DFT results

DFT-HSE06 gives a neutral N vacancy (site 1 of 3) in Ti6N5 (space group C2/m) (33-atom cell) an electronic density of states near the Fermi level (within about 0.4 eV) of 0.320 states/eV per atom.